| formula | symmetry | case | functional | relative change in the (0001) interplanar spacing [%] |
|---|---|---|---|---|
| In5PAs2Sb2 | R3m | -1% biaxial strain in the (0001) plane | DFT-PBE | 0.586 |